Calculated properties

When the lithium iron fluoride LiFeF$_4$ in Cmmm is calculated with PBEsol, the E$_{form}$ is -2.4 eV atom⁻¹.

When SrZn$_2$TeO$_6$ in R$\bar{3}$ is calculated with r2SCAN, the E$_{form}$ is -1.8 eV atom⁻¹.

We ran r2SCAN+rVV10 on the iridium silicide Ir$_2$Si in Fm$\bar{3}$m and found that its E$_{form}$ is -0.5 eV atom⁻¹.

Experimentally, SrHfO3 (monoclinic) has a formation enthalpy of -1827 kJ/mol, or -3.787 eV/atom. We ran SevenNet-0 (machine-learned potential) on the strontium hafnium oxide SrHfO$_3$ in C2/m and found that its E$_{form}$ is -3.3 eV atom⁻¹.

When Cd6ZnTe7 in R3m is calculated with BEEF-vdW (remark: doubtful: it includes the strain energy of another functional's geometry), the E$_{form}$ is -0.4 eV atom⁻¹.

When the lead aluminum tantalum oxide Pb$_2$AlTaO$_6$ in Pmm2 is calculated with LDA (remark: doubtful: it includes the strain energy of another functional's geometry), the E$_{form}$ is -2.7 eV atom⁻¹.

When Y2RhAgAl4 in #38 is calculated with AM05, the E$_{form}$ is -0.6 eV atom⁻¹.

When the potassium indium oxide KInO$_2$ in P$\bar{3}$m1 is calculated with SevenNet-0 (machine-learned potential), the E$_{form}$ is -1.6 eV atom⁻¹.

We ran PBEsol on Ni2CuIn in Pmmm and found that its E$_{form}$ is 0.0 eV atom⁻¹.

We ran LAK on ordered W$_{0.5}$Mo$_{0.5}$Rh in Pmmm and found that its E$_{form}$ is -0.1 eV atom⁻¹.

When the rhodium aluminum chloride RhAlCl$_6$ in C2 is calculated with SevenNet-0+D3(BJ) (machine-learned potential), the E$_{form}$ is -1.2 eV atom⁻¹.

We ran LDA on ordered InP$_{0.875}$As$_{0.125}$ in F$\bar{4}$3m (remark: doubtful: it includes the strain energy of another functional's geometry) and found that its E$_{form}$ is -0.2 eV atom⁻¹.